GW (G₀W₀@PBE) gives GaBP2 (space group R3m) (+2% biaxial strain in the (0001) plane) a calculated band gap of 1.39 eV. DFT (PBE) predicts that an atomically thin sheet of AlN has a valence band maximum below the vacuum level of 5.30 eV. DFT (PBEsol) predicts that CoCuSi4 (space group R-3m) (+4.5% biaxial strain in the (0001) plane, other dimensions held) has a mean nearest-neighbor separation of 2.370 Å, a minimum distance from Si to its nearest neighbors of 2.306 Å and a longest Si–X distance (X = first-shell neighbor) of 2.849 Å. PET-OMat-S+D3(BJ) (machine-learned potential) predicts that an atomically thin sheet of InSbSe3 (cell parameters taken from BiSbSe3) has a lowest ω_opt(Γ) (< 0 if imaginary) of 31.01 1/cm.